With r²SCAN+rVV10, we obtain for P2S7 (space group P21/c) (T/K = 300) a median free path of the heat carriers of 6.5 nm, a thermal-conductivity-weighted median phonon group velocity of 1.6 km s⁻¹ and a thermal-conductivity-weighted median phonon lifetime of 3.8 ps.
Calculations on HfCu4Se4 (space group I-42m) (T/K = 300) with r²SCAN yield a median free path of the heat carriers of 55 nm, a thermal-conductivity-weighted median phonon group velocity of 2.0 km s⁻¹ and a thermal-conductivity-weighted median phonon lifetime of 22 ps.
With r²SCAN, we obtain for SrZnAsF (space group P4/nmm) (at 300 K) a median free path of the heat carriers of 23 nm, a thermal-conductivity-weighted median phonon group velocity of 2.3 km s⁻¹ and a thermal-conductivity-weighted median phonon lifetime of 8.7 ps.
With r²SCAN, we obtain for Zn3Mg2SeS4 (space group I-4m2) (T/K = 600) a median free path of the heat carriers of 45 nm, a thermal-conductivity-weighted median phonon group velocity of 2.5 km s⁻¹ and a thermal-conductivity-weighted median phonon lifetime of 18 ps.